tetragonal RbCuFCl2(1 0 0) (I4/mcm) (slab thickness = 14.6 Å) was studied in r²SCAN (remark: doubtful: the k-mesh, or the interpolation on it, may be too coarse), where its density of states within about 0.2 eV of the Fermi level equals 0.220 states/eV per atom.